Q: What does r²SCAN+D3 give for B2 cesium bromide?
A: The bulk modulus is 17 GPa.
In experiments on CsBr (Pm-3m), the bulk modulus is 16 GPa (cubic, 293 K, polycrystal average from single-crystal data).